Computed values

CuPt2(0001) surface in No. 166, slab thickness = 13.2 Å; HSE06; theoretical band gap 0.0 eV
NbTi4Ge3(101) surface in No. 140, slab thickness = 4.5 Å; HSE06; theoretical band gap 0.0 eV